Calculated properties

According to r²SCAN, orthorhombic Nb4N3 (Cmmm) has a density of electronic states g(E) within roughly 0.2 eV on either side of the Fermi level of 0.466 states/eV per atom.

At the rMS-RPBEl level, tetragonal RbNa2ReO4 (I-4) shows a calculated energy gap of 1.96 eV.

At the SevenNet-l3i5 (machine-learned potential) level, YCr4Cu3O12 (Im-3) shows a bulk modulus B_0 of 195 GPa.

At the RPA@r2SCAN level, trigonal NiIr2Si2 (P-3m1) (remark: doubtful: it includes the strain energy of another functional's geometry) shows a formation energy per atom of -0.46 eV per atom.

At the MS1 level, trigonal Nb3Co2PtSi3 (P3m1) shows a density of electronic states g(E) within roughly 0.2 eV on either side of the Fermi level of 0.386 states/eV per atom, a spin polarization ratio near the Fermi energy of 92.78 % and a max. atomic spin moment m_s of 0.949 Bohr magnetons.

According to r²SCAN, MoAlF6 (Fm-3m) has a max. atomic spin moment m_s of 2.597 Bohr magnetons.

According to GGA-PBEsol, HfFeCd4 (F-43m) (remark: not the ground state; doubtful) has a formation energy per atom of 0.37 eV per atom.

According to SCAN+rVV10, tetragonal Lu3ZnN (P4/mmm) (remark: doubtful: the cell isn't fully relaxed) has a density of electronic states g(E) within roughly 0.2 eV on either side of the Fermi level of 0.820 states/eV per atom.

At the HSE06+D3 level, trigonal TiSn3SSe7 (P3m1) shows a calculated energy gap of 0.76 eV.

According to SOGGA11, cubic RbTlRuF6 (F-43m) (remark: doubtful: it includes the strain energy of another functional's geometry) has a formation energy per atom of -1.84 eV per atom.

At the r²SCAN level, monoclinic Nb4Se3S5 (Cm) (Cm chemical order, 50% hetero-pairs) (remark: doubtful: it includes the strain energy of another functional's geometry) shows a total energy with respect to the Cm configuration with 58% unlike-atom pairs of 1.077 meV/atom.

According to GGA-PBEsol, tetragonal MgTaPdAu (P4mm) has a formation energy per atom of -0.38 eV per atom.

According to SOGGA, tetragonal Nb2Se (P4/nmm) has a density of electronic states g(E) within roughly 0.2 eV on either side of the Fermi level of 0.664 states/eV per atom.

According to PET-MAD-S 1.6 (machine-learned potential), monoclinic Zn2CdBe4STe6 (Cm) (remark: without LO-TO splitting) has an ω_max(Γ) of 508 cm-1.

At the r²SCAN level, TiCr2 (Fd-3m) (+1.2% uniaxial strain along [111]) (remark: doubtful: the k-mesh, or the interpolation on it, may be too coarse) shows a density of electronic states g(E) within roughly 0.2 eV on either side of the Fermi level of 0.500 states/eV per atom.

According to MS2, monoclinic PdIn (C2/m) (remark: doubtful: it includes the strain energy of another functional's geometry) has a total energy with respect to the CsCl structure type of 25.45 meV/atom.

According to LC-ωPBE, tetragonal MgAg2F8 (I422) has an absorption edge at α = 10 μm⁻¹ of 9.251 eV, an optical reflectivity at a wavelength of 589 nm of 4.131 %, an index of refraction n for 589 nm light of 1.510, an absorption index k at 589 nm of 0.000, an index of refraction n for 193 nm light of 1.625 and an absorption index k at 193 nm of 0.000.

At the PET-OMat-S (machine-learned potential) level, orthorhombic Hf3Rh (Cmcm) shows a lowest q = 0 optical phonon frequency ν_opt (minus sign if imaginary) of 46.53 cm-1.

According to GGA-PBEsol, Ba2CuAuAs2 (C2/m) (+1.5% shear strain between [010] and [100]) has a density of electronic states g(E) within roughly 0.4 eV on either side of the Fermi level of 0.187 states/eV per atom, a strain energy E_s of 0.622 meV/atom and a σ_shear of 0.520 GPa.

According to GGA-PBEsol, trigonal Cr4Cd2CAs (P-3m1) (remark: not the ground state; doubtful) has a bulk modulus B_0 of 164 GPa.

At the GAM level, In4AlP4Sb (Imm2) shows a bulk modulus B_0 of 55 GPa.

According to evGW0@r2SCAN, orthorhombic Ba2ZnO3 (Immm) (uniaxially strained by +1% along [100]) has a calculated min. direct gap of 2.103 eV.

According to GGA-PBEsol, MnNiSn (F-43m) has a θ_D from the mean sound velocity of 309.3 K.

According to mBJ, γ-germanium(IV) nitride (Fd-3m) (under biaxial strain of -1.6% in the (110) plane) has a m_e* of 0.36 mₑ.